With PBE, we obtain for an isolated sheet of SnZnSSe (uniaxial ΔL/L_0 = +2% along the in-plane direction orthogonal to a shortest lattice vector) (remark: doubtful: it relaxed to a cell whose proportions differ from the given one's by over 8%) an ionization energy of 5.45 eV.